magnesium antimonate [P-31m]
functional: NEVPT2
energy of Ni²⁺'s ³T1(F) band: 1.13 eV
energy of Ni²⁺'s ³T1(P) band: 2.88 eV